Simulation summary

HSE06 gives the calcium palladium telluride CaPdTe (P63mc) a calculated smallest direct band-gap energy E_g,dir of 0.23 eV, a calculated E_g^SOC of 0.12 eV and a calculated E_g^dir (with SOC) of 0.12 eV.